Calculated properties

Task: estimate the r²SCAN+rVV10 result for Sn2CuRh2Zr2Li (R3m).
Answer: crystallographic density Dx 8.72 g/cm^3, decomposition energy (negative if stable) 32 meV/atom and cohesive energy of the solid 5.25 eV/atom

Task: estimate the DFT (r2SCAN) result for A15 SnTa3.
Answer: computed band gap Eg 0.00 eV
Experimentally, SnTa3 (Pm-3n) has a band gap of 0 eV (A15, a metal, no gap).

Task: estimate the r²SCAN, with independent particles result for kotulskite (PdTe) (P63/mmc).
Answer: 365 nm k value of the film 1.44 and refractive index n of the film at 365 nm 1.73

Task: estimate the DFT (r2SCAN) result for cubic GeTe (Fm-3m).
Answer: bulk modulus 52 GPa
When GeTe (R3m) is measured, the bulk modulus is 49.9 GPa.

Task: estimate the DFT (r2SCAN) result for Al2Si2O7 (P21/c).
Answer: bulk modulus 150 GPa

Q: What does hybrid DFT (HSE06) give for W3Y2O12 (C2/c)?
A: The computed band gap Eg is 5.24 eV.

Task: estimate the r²SCAN's bands fitted to HSE06's (with spin-orbit coupling) result for rocksalt ScN.
Answer: band gap used in the calculation (HSE06 with spin-orbit coupling) 0.91 eV

Task: estimate the r²SCAN+U result for Cs5NiO6 (P-1).
Answer: crystallographic density Dx 4.54 g/cm^3 and decomposition energy (negative if stable) 30 meV/atom

Q: What does DFT (r2SCAN) give for the (103) surface of BiSc4O5 (I-4m2)?
A: The E_surf is 0.74 J m-2.

Q: What does DFT (r2SCAN) give for Ga8Cu2Sr(103) surface (I4/mmm)?
A: The E_surf is 0.90 J m-2.

Q: What does hybrid DFT (HSE06) give for příbramite (CuSbSe2) (Pnma)?
A: The computed direct band gap is 1.08 eV and the computed E_gap with SO coupling is 0.82 eV.
When it is measured, the band gap is 1.09 eV (approximate value).

Q: What does hybrid DFT (HSE06) give for InVO4 (Cmcm) (temperature: 300)?
A: The HSE06 BTE lattice thermal conductivity κL in the best-conducting direction at 300 K is 14.36 W/(m·K), the average isotopically pure lattice thermal conductivity at 300 K (BTE, HSE06) is 11.30 W/(m·K), the four-phonon scattering rate normalized to the total rate for heat-carrying phonons at 300 K (BTE at the HSE06 level) is 6.2 %, the phonon MFP at 50% of cumulative κL at 300 K from the HSE06 Boltzmann transport equation is 77.6 nm, the κ_lat (a axis, 300 K, HSE06 BTE) is 14.36 W/(m·K) and the lattice thermal conductivity along the b axis at 300 K from the Boltzmann transport equation with HSE06 is 8.92 W/(m·K).

Task: estimate the r²SCAN+rVV10 result for AlBeMgAgTe4 (I-4).
Answer: computed band gap Eg 2.39 eV

Q: What does DFT (r2SCAN) give for Zn4GeAs4 (P1)?
A: The crystallographic density Dx is 5.49 g/cm^3, the decomposition energy (negative if stable) is 41 meV/atom and the cohesive energy of the solid is 2.54 eV/atom.

Task: estimate the r²SCANh result for ZnCdSiTe4 (I-4).
Answer: computed direct band gap 1.81 eV, crystallographic density Dx 5.39 g/cm^3 and decomposition energy (negative if stable) 35 meV/atom

Task: estimate the DFT (r2SCAN) result for Sc3Si5 (P-62m).
Answer: atomic volume 16.7 Å³ per atom